According to r2SCAN meta-GGA, amorphous Ru₄₆W₂₈N₂₆ with one added W atom (initially placed in the largest voids and relaxed, averaged over sites) (remark: a learned potential made the glass) has a Bader charge of W (at the easiest hop's saddle) of 1.26 e, a Bader volume of W (at the easiest hop's saddle) of 13.5 Å³, a magnetic moment of W (at the easiest hop's saddle) of 0 μB and a distance from W to its nearest atom (at the easiest hop's saddle) of 2.02 Å.